Simulation summary

1. Sc segregated to the Σ3 (111)[1-10] symmetric tilt GB in body-centred cubic Mo, replacing Mo, 2.91 solute atoms per nm²: r2SCAN meta-GGA shortest Sc-Mo distance 2.89 Å, Bader charge of the Sc solute 1.46 e, expansion normal to the boundary, relative to the clean one 0.16 Å